At the DFT (PBE) level, NbAlB4 in #47 shows a formation enthalpy of -0.3 eV/atom.

At the revPBE level, Ta3VSe10 in Pm shows a formation enthalpy of -0.4 eV/atom.

At the DFT (PBEsol) level, TaW4 in #69 (remark: doubtful: it includes the strain energy of another functional's geometry) shows a formation enthalpy of 0.0 eV/atom.

According to DFT (PBEsol), BiSb3SeTe5 in #44 has a formation enthalpy of 0.0 eV/atom.